DFT results

When Ti4Si3Ge [P2/m, monoclinic] is calculated with PET-MAD-S 1.6 (machine-learned potential), the Hill-averaged shear modulus GH is 39.86 GPa, the Hill-averaged Young's modulus is 108.4 GPa, the ν (Hill average) is 0.360, the speed of sound (longitudinal, polycrystalline) is 6.118 km s⁻¹, the S-wave velocity of the polycrystalline material is 2.861 km s⁻¹ and the Debye temperature derived from elastic moduli is 390.2 K.
When NiV2S4 [C2/m, monoclinic] (+2.25% shear strain between [100] and [010]) is calculated with optB88-vdW, the electronic density of states near the Fermi level (within about 0.2 eV) is 0.758 states/eV per atom, the energy difference ΔE with respect to the unstrained lattice is 1.026 meV per atom and the τ is 0.969 GPa.
When SiGeO4 [P21/c, monoclinic] (+2.25% biaxial strain in the (001) plane, other dimensions held) is calculated with PBE, the calculated lowest direct bandgap is 2.162 eV.
When In3GaN4 [Cm, monoclinic] (Cm order with 46% unlike pairs) is calculated with HSE06 (remark: doubtful: it includes the strain energy of another functional's geometry), the energy per atom referenced to the Cm-ordered phase with 42% unlike pairs is -12.88 meV per atom.
Experiment gives CuSbS2 (Pnma) a longitudinal speed of sound of 3.13 km/s (single crystal, ultrasound). When CuSbS2 [R-3m, rhombohedral] is calculated with PET-OMat-S (machine-learned potential), the elastic stiffness constant C44 is 12.08 GPa, the ν (Hill average) is 0.442, the speed of sound (longitudinal, polycrystalline) is 3.937 km s⁻¹, the S-wave velocity of the polycrystalline material is 1.268 km s⁻¹ and the Debye temperature derived from elastic moduli is 161.1 K.
When InTaS2Se2 [Pm, monoclinic] is calculated with PET-MAD-S 1.6+D3(BJ) (machine-learned potential) (remark: without LO-TO splitting), the highest optical phonon frequency at Γ is 334 cm-1.
When TlFeO3 [R-3c] (spins ferromagnetic) is calculated with PBE, the electronic density of states near the Fermi level (within about 0.2 eV) is 0.489 states/eV per atom, the electron spin polarization in an energy window around EF is -49.77 % and the maximum local spin moment is 2.811 μB.
When TaPtS4 [P2/m, monoclinic] (at 2 GPa) is calculated with r²SCAN+D3(BJ), the electronic density of states near the Fermi level (within about 0.2 eV) is 0.551 states/eV per atom.
When HfTiO4 [P21212, orthorhombic] is calculated with PBEsol, the energy difference ΔE with respect to the P4/nbm phase is 18.45 meV per atom.
We ran PBE+D3 on SrLaGaO4 [I4mm, tetragonal] (+0.75% biaxial strain in the (110) plane) and found that its volume is 13.6 A^3/atom.
When MgGa2O4 [R3m, rhombohedral] is calculated with PBE0@PBE, the calculated lowest direct bandgap is 5.029 eV.
When InGa3Se2S2 [P3m1] is calculated with LDA, the calculated VBM–CBM gap is 0.61 eV.